[r2SCAN+rVV10] ordinary Hf–O bond near the interface between the HfO2 film and the Ge(001) surface, 1.8 Å into the amorphous HfO2 from interface 1, the upper (001) face of Ge against HfO2, total charge 0, reaction: among the atoms of Hf-O + HF, a step that breaks O-Hf, O-Hf, O-Hf, O-Hf, Hf-O and O-H and forms O-Hf and O-H (remark: one path at one site in one model; a more direct path may be much lower; not checked against measurements): transition-state energy relative to the isolated neutral site and gas-phase HF = 0.04 eV